DFT results

Formula & Space group & Functional & Calculated band-gap energy [eV] \\
\hline
SrPb6Cu2Se2S6 & P1, no. 1 & DFT (r2SCAN) & 1.07 \\
Cd2InSbO6 & R3, no. 146 & DFT (r2SCAN) & 1.62 \\
La5Y3O12 & P3m1, no. 156 & hybrid DFT (HSE06) & 5.38 \\
Y2Bi4O8Te & I4/mmm, no. 139 & HSE06 with spin-orbit coupling & 0.51 \\